DFT results

Crystal  Space group  Case  Method  Remark  Overall reaction energy per atom removed [eV]
periodic bulk crystal of MnCl2  R-3m  etch reaction MnCl2(s) + C2H6(g) → MnCl(C2H5)(g) + HCl(g)  r2SCAN+rVV10  -  4.50
periodic bulk crystal of ZrF4  C2/c  etch reaction ZrF4(s) + 3 CH3COOH(g) → ZrF(CH3COO)3(g) + 3 HF(g)  r2SCAN+rVV10  -  2.80
NiF2(110) slab  -  reaction Ni* + 2 F* + TMEDA(g) → Ni vacancy + NiF2(TMEDA)(g) (TMEDA = tetramethylethylenediamine) at a top Ni atom (originally bonded to 5 F), 1.20 nm² cell  RPBE//r2SCAN+rVV10  not checked against measurements; another spin state is close in energy  1.46
α-AlF3(01-12), six-coordinated site  -  reaction Al* + 3 F* + Hdmae(g) → Al vacancy + AlF2(dmae)(g) + HF(g) (dmae = 2-dimethylaminoethoxide) at a top Al atom (originally bonded to 6 F), 1.92 nm² cell  HSE06-D3(BJ)//r2SCAN+rVV10  r2SCAN+rVV10 missed its lab check on which materials etch  4.42
bulk ZnF2  P42/mnm  etch reaction ZnF2(s) + iPrOH(g) → ZnF(OiPr)(g) + HF(g)  rev-vdW-DF2//r2SCAN+rVV10  only r2SCAN+rVV10 has a lab check's verdict  2.42
bulk TiO2  I41/amd  etch reaction TiO2(s) + 4 CH3COOH(g) → Ti(CH3COO)4(g) + 2 H2O(g)  RPBE//r2SCAN+rVV10  only r2SCAN+rVV10 has a lab check's verdict; the last uptake includes an O atom's return to its site  0.43
SrF2(111) slab  -  reaction Sr* + 2 F* + CH3COOH(g) → Sr vacancy + SrF(CH3COO)(g) + HF(g) at a top Sr atom (originally bonded to 7 F), 1.29 nm² cell  HSE06-D3(BJ)//r2SCAN+rVV10  r2SCAN+rVV10 missed its lab check on which materials etch  6.25
fluorinated alpha-Al2O3(0001), 10.2 F/nm²  -  reaction Al* + 3 F* + SiCl4(g) → Al vacancy + AlF2Cl(g) + SiFCl3(g) at a top Al atom (originally bonded to 3 F and 3 O), in a rebuilt form of the surface, 1.37 nm² cell  RPBE//r2SCAN+rVV10  r2SCAN+rVV10 missed its lab check on which materials etch; the surface has many rebuilt forms, and lower ones may exist  2.51
periodic bulk crystal of Y2O3  Ia-3  etch reaction 1/2 Y2O3(s) + 3 CH3OH(g) → Y(OCH3)3(g) + 1.5 H2O(g)  RPBE//r2SCAN+rVV10  only r2SCAN+rVV10 has a lab check's verdict  1.82
CuCl2(001) slab  -  reaction Cu* + 2 Cl* + SMe2(g) → Cu vacancy + CuCl2(SMe2)(g) at a top Cu atom (originally bonded to 4 Cl), 1.67 nm² cell  HSE06-D3(BJ)//r2SCAN+rVV10  not checked against measurements; a lower magnetic state may exist; its electronic state is in doubt  2.35
bulk InF3  R-3c  etch reaction InF3(s) + Hacnac(g) → InF2(acnac)(g) + HF(g) (acnac = 4-iminopent-2-en-2-olate)  RPBE//r2SCAN+rVV10  only r2SCAN+rVV10 has a lab check's verdict  1.32
ScF3(100) at its fivefold site  -  reaction Sc* + 3 F* + CH3CN(g) → Sc vacancy + ScF3(CH3CN)(g) at a top Sc atom (originally bonded to 5 F), 1.62 nm² cell  ωB97M-V//r2SCAN+rVV10  not checked against measurements; includes a rearrangement of the surface; the vacancy's form may be peculiar to r2SCAN+rVV10  4.19
periodic bulk crystal of FeF3  R-3c  etch reaction FeF3(s) + HCl(g) → FeF2Cl(g) + HF(g)  HSE06-D3(BJ)//r2SCAN+rVV10  only r2SCAN+rVV10 has a lab check's verdict  2.28
HfF4(-111) slab  -  reaction Hf* + 4 F* + 4 CH4(g) → Hf vacancy + Hf(CH3)4(g) + 4 HF(g) at a top Hf atom (originally bonded to 6 F), 1.78 nm² cell  ωB97M-V//r2SCAN+rVV10  r2SCAN+rVV10 missed its lab check on which materials etch  12.53
YF3(010) slab  -  reaction Y* + 3 F* + 2 CH3OH(g) → Y vacancy + YF(OCH3)2(g) + 2 HF(g) at a top Y atom (originally bonded to 8 F), 1.66 nm² cell  r2SCAN+rVV10  this method missed its lab check on which materials etch  7.72
fluorinated β-Ga2O3(010), with 11.6 F per nm²  -  reaction Ga* + 3 F* + 3 Htfac(g) → Ga vacancy + Ga(tfac)3(g) + 3 HF(g) (tfac = trifluoroacetylacetonate) at a top Ga atom (originally bonded to 3 F and 2 O), 1.37 nm² cell  HSE06-D3(BJ)//r2SCAN+rVV10  r2SCAN+rVV10 missed its lab check on which materials etch; the surface is metastable, as it has a lower form  3.08
amorphous HfOF2  -  reaction Hf* + 4 F* + 3 C2H6(g) → Hf vacancy + HfF(C2H5)3(g) + 3 HF(g) at a top Hf atom (originally bonded to 6 F), 1.39 nm² cell  rev-vdW-DF2//r2SCAN+rVV10  r2SCAN+rVV10 missed its lab check on which materials etch; one site of one small amorphous model  9.54
GaF3(01-12) at its fivefold site  -  reaction Ga* + 3 F* + CF3COOH(g) → Ga vacancy + GaF2(CF3COO)(g) + HF(g) at a top Ga atom (originally bonded to 5 F), 2.01 nm² cell  RPBE//r2SCAN+rVV10  r2SCAN+rVV10 missed its lab check on which materials etch  2.13
periodic bulk crystal of HfF4  C2/c  etch reaction HfF4(s) + NH3(g) → HfF3(NH2)(g) + HF(g)  rev-vdW-DF2//r2SCAN+rVV10  only r2SCAN+rVV10 has a lab check's verdict  3.12
fluorinated (-111) facet of m-HfO2 carrying 18.3 F per square nanometre  -  reaction Hf* + 4 F* + 4 HCOOH(g) → Hf vacancy + Hf(HCOO)4(g) + 4 HF(g) at a top Hf atom (originally bonded to 6 F; already out on the surface, 6.3 Å from its lattice site), in a rebuilt form of the surface, 1.31 nm² cell  RPBE//r2SCAN+rVV10  r2SCAN+rVV10 missed its lab check on which materials etch; the last uptake includes an O atom's return to its site; the surface has many rebuilt forms, and lower ones may exist; the surface is metastable, as it has a lower form  2.61
bulk LiF  Fm-3m  etch reaction LiF(s) + 2 NMe3(g) → LiF(NMe3)2(g)  rev-vdW-DF2//r2SCAN+rVV10  only r2SCAN+rVV10 has a lab check's verdict  1.19
periodic bulk crystal of CuCl  F-43m  etch reaction CuCl(s) + NH3(g) → CuCl(NH3)(g)  rev-vdW-DF2//r2SCAN+rVV10  only r2SCAN+rVV10 has a lab check's verdict  0.30
CoCl2(10-14)  -  reaction Co* + 2 Cl* + Hdmae(g) → Co vacancy + CoCl(dmae)(g) + HCl(g) (dmae = 2-dimethylaminoethoxide) at a top Co atom (originally bonded to 5 Cl), 1.49 nm² cell  RPBE//r2SCAN+rVV10  r2SCAN+rVV10 missed its lab check on which materials etch; its electronic state is in doubt  1.05
bulk CaF2  Fm-3m  etch reaction CaF2(s) + HNMe2(g) → CaF(NMe2)(g) + HF(g)  r2SCAN+rVV10  -  6.27
periodic bulk crystal of SnF4  I4/mmm  etch reaction SnF4(s) + 2 HBr(g) → SnF2Br2(g) + 2 HF(g)  ωB97M-V//r2SCAN+rVV10  only r2SCAN+rVV10 has a lab check's verdict  0.76
LaCl3(10-10) slab  -  reaction La* + 3 Cl* + 3 C2H6(g) → La vacancy + La(C2H5)3(g) + 3 HCl(g) at a top La atom (originally bonded to 8 Cl), 1.96 nm² cell  HSE06-D3(BJ)//r2SCAN+rVV10  r2SCAN+rVV10 missed its lab check on which materials etch  13.19
amorphous SiO2 with 1.4 free OH per nm²  -  reaction Si* + 4 CH3OH(g) → Si vacancy holding 4 H + Si(OCH3)4(g) at a top Si atom (originally bonded to 4 O), 1.45 nm² cell  rev-vdW-DF2//r2SCAN+rVV10  r2SCAN+rVV10 missed its lab check on which materials etch; a state may be metastable; another Si also takes a fifth neighbour, which the equation doesn't show; one patch of a glass that a learned potential made; the site is in a strained three-membered ring; the surface is metastable, as it has a lower form  -2.36
fluorinated rutile SnO2(110) slab with 9.3 surface F per nm²  -  reaction Sn* + 4 F* + Hdmae(g) → Sn vacancy + SnF3(dmae)(g) + HF(g) (dmae = 2-dimethylaminoethoxide) at a top Sn atom (originally bonded to 5 O and 1 F), 1.29 nm² cell  HSE06-D3(BJ)//r2SCAN+rVV10  r2SCAN+rVV10 missed its lab check on which materials etch; sensitive to the slab's thickness  4.94
β-PbF2(111) slab  -  reaction Pb* + 2 F* + HCOOH(g) → Pb vacancy + PbF(HCOO)(g) + HF(g) at a top Pb atom (originally bonded to 7 F), 1.35 nm² cell  HSE06-D3(BJ)//r2SCAN+rVV10  r2SCAN+rVV10 missed its lab check on which materials etch; may include a rearrangement of the surface; the vacancy's form may be peculiar to r2SCAN+rVV10  2.94
periodic bulk crystal of MgF2  P42/mnm  etch reaction MgF2(s) + 2 HI(g) → MgI2(g) + 2 HF(g)  rev-vdW-DF2//r2SCAN+rVV10  only r2SCAN+rVV10 has a lab check's verdict  3.46
clean Cr2O3(01-12) slab  -  reaction Cr* + 3 CH3COOH(g) → Cr vacancy holding 3 H + Cr(CH3COO)3(g) at a top Cr atom (originally bonded to 5 O), 1.32 nm² cell  RPBE//r2SCAN+rVV10  r2SCAN+rVV10 missed its lab check on which materials etch; the last uptake includes an O atom's return to its site  -0.75
fluorinated bixbyite In2O3(111), with 3.4 F per nm²  -  reaction In* + 3 F* + 2 H2O(g) → In vacancy + InF(OH)2(g) + 2 HF(g) at a top In atom (originally bonded to 3 O and 3 F), 1.78 nm² cell  ωB97M-V//r2SCAN+rVV10  r2SCAN+rVV10 missed its lab check on which materials etch  7.18